PBE+D3(BJ) predicts that a 2D sheet of monoclinic SnSSe (#8) (number of layers: 1) has an E_f of -0.36 eV atom⁻¹.

PET-MAD-S 1.6 (machine-learned potential) gives orthorhombic AlRe₂B₂ (#65) an E_f of -0.31 eV atom⁻¹.